Simulation summary

Task: estimate the optB88-vdW//r²SCAN+rVV10 result for bis(ethylcyclopentadienyl)ruthenium adsorbed on a full inhibitor layer of (dimethylamino)trimethylsilane (bound by SiMe3(NMe2) + H* → SiC3H9* + C2H7N; 3.0 per nm²), less one molecule per cell, on hydroxylated monoclinic ZrO2(-111), with 4.5 bridging OH per nm² (1.33 nm² cell) (remark: not checked against measurements).
Answer: E_ads of the molecule (negative = bound) -1.20 eV

Task: estimate the PBEsol result for diffusion of interstitial Au in wurtzite AlN in P63mc (path: the lowest for long-range travel within one plane, charge +1) (remark: not checked against measurements).
Answer: lowest principal value of the elastic dipole difference, saddle point minus orientation-averaged ground state (positive = expansive) -0.6 eV, middle eigenvalue of ΔP = P_saddle − ⟨P_ground state⟩, with ⟨ ⟩ the average over orientations (positive for lattice expansion) 3.5 eV and maximum eigenvalue of the elastic dipole difference P_saddle − ⟨P_gs⟩, with ⟨ ⟩ the average over orientations (positive = expansive) 5.6 eV

Q: What does r2SCAN give for an O atom (bonded to 1 In, 2 Ga and 2 Zn at 2.06 to 2.24 Å) in amorphous InGaZnO_x (In/Ga/Zn molar ratio 2/2/1) (defect-free, quenched sample 3) (remark: such values missed their lab check; a learned potential made the glass)?
A: The ¹⁷O C_Q is 2.41 MHz and the EFG asymmetry parameter η is 0.39.

Q: What does PBEsol ΔSCF on r²SCAN+rVV10 geometries give for an O atom (in ClMoO2; bonded to Mo, and to Ti of the surface) of reacted MoO2Cl2 (split into ClMoO2 (on Si and Ti) and Cl (on Ti)) on bare (001) surface of C54-TiSi2 (coverage 0.64 per nm²) (remark: its lab check passed, but had no case like this; the thin slab distorts; the surface is metastable, as it has a lower form; other products may be lower)?
A: The O 1s binding energy (referenced to the Fermi level, calibrated to one measured line) is 530.25 eV.

Task: estimate the DD-PBE0 result for missing oxygen atom in the amorphous Ga2O3 network (180-atom sample no. 8) (remark: a learned potential made the glass; not checked against measurements).
Answer: E_m (long-range, from the deepest site), q = +2 1.41 eV

Task: estimate the rev-vdW-DF2//r²SCAN+rVV10 result for bis(cyclopentadienyl)ruthenium adsorbed on a full inhibitor layer of butylphosphonic acid (bound by BuPO3H2 → PC4H10O3* + ½ H2; 5.7 per nm²) on bare (0001) face of ruthenium (1.57 nm² cell) (remark: not checked against measurements; the reference layer relaxed to a lower form).
Answer: E_ads of the molecule (negative = bound) -0.49 eV

Task: estimate the optB88-vdW//rev-vdW-DF2 result for the reaction PH* → H* + P* on Mo/N-terminated β-Mo2N(001) (remark: the same calculation in rev-vdW-DF2 missed its lab check; the program warned about an electronic state; the saddle is mainly another motion than the bond's breaking).
Answer: activation energy from the adsorbed reactant 0.30 eV

Q: What does LAK on r²SCAN geometries give for a Zn atom (bonded to 5 O; to 4 O without the defect; 2.84 Å from the defect) at interstitial H (charge -1; as H on metal; nearest metals Zn at 1.6 Å, Ga at 1.8 Å, Zn at 2.8 Å, Zn at 2.9 Å and Ga at 2.9 Å) in amorphous InGaZnO_x (In/Ga/Zn molar ratio 1/3/2) (remark: such values missed their lab check; a learned potential made the glass; usually not the lowest form at this charge)?
A: The nuclear quadrupole coupling constant C_Q of ⁶⁷Zn is -25.2 MHz.